Calculated properties

crystal & space group & case & theory & remark & isotropic component of the aluminum-27 hyperfine interaction [MHz] & axial part b of the aluminum-27 hyperfine interaction (A∥ = A_iso + 2b) [MHz] \\
\hline
2H-aluminium nitride & - & Be–H complex (Be_Al–H_i), charge -1, spin 1/2, about Cs symmetry, nucleus: Al with 4 N at 1.90 to 1.92 Å and 1 H at 2.05 Å, 2.05 Å from the atom with the most spin & HSE06 hybrid DFT & this charge is never the stable one; the isotropic part lacks core polarization & -13.0 & 1.62 \\
α-aluminium oxide & R-3c & Cl–Y complex (Cl_O–Y_Al), charge +2, spin 1/2, about C1 symmetry, nucleus: Al with 6 O at 1.84 to 1.98 Å, 1.87 Å from the atom with the most spin & DD-PBE0 on HSE06 geometries & the isotropic part lacks core polarization & -18.3 & 0.95 \\